Calculated properties

Formula, Symmetry, Method, Calculated lowest direct bandgap [eV]
Al7P4As3, R3m, sX-LDA, 2.656